Calculated properties

* bare Ir(111), surface Ir atom (bonded to 9 Ir, and to C of the adsorbate; 0.1 Å above the adsorbate-free surface's top heavy atom) beside intact adsorbed RuCp2, coverage 0.98 per nm²: RPBE ΔSCF on r2SCAN+rVV10 geometries (remark: its lab check passed, but had no case like this; partly dissociated, with a bond stretched by over 18%; at best metastable, as a reacted form is lower) Ir 4f7/2 BE (vs. E_F, one-point calibration to experiment) 60.51 eV, Ir 4f7/2 core-level shift with respect to the substrate line -0.30 eV